formula	system	theory	remark	result
W(110) (clean surface)	reaction HfCp(NMe2)3 → Hf(C5H5)(NMe2)2* + NMe2* (HfCp(NMe2)3 = (cyclopentadienyl)tris(dimethylamido)hafnium) at a full inhibitor layer of hexanethiol (bound by HexSH → C6H13S* + ½ H2; 6.1 per nm²), slab cell with a surface area of 1.48 nm²	optB88-vdW//r²SCAN+rVV10	not checked against measurements; a structure isn't fully relaxed; a surface atom is drawn up, over an unknown barrier; from a constrained structure, not a true saddle	apparent barrier (transition state vs. separated reactants) 9.70 eV; reaction barrier from the adsorbed state 10.27 eV; transition-state energy difference between the inhibited and uninhibited surfaces (inhibited − uninhibited, each at its best site) 11.93 eV
hydroxylated monoclinic ZrO2(-111), with 4.5 bridging OH per nm²	reaction [C4H10O3P]H* + Ru(EtCp)2 → [C4H10O3P]Ru(EtCp)* + EtCpH (Ru(EtCp)2 = bis(ethylcyclopentadienyl)ruthenium) at a full inhibitor layer of butylphosphonic acid (bound by BuPO3H2 + OH* → PC4H10O3* + H2O; 4.5 per nm²), 1.33 nm² cell	r²SCAN+rVV10	not checked against measurements; the reference layer relaxed to a lower form	apparent barrier (transition state vs. separated reactants) 2.26 eV; reaction barrier from the adsorbed state 3.06 eV; ΔE, separated reactants → adsorbed products 1.38 eV; ΔE_r for non-interacting reactants going to non-interacting products 2.38 eV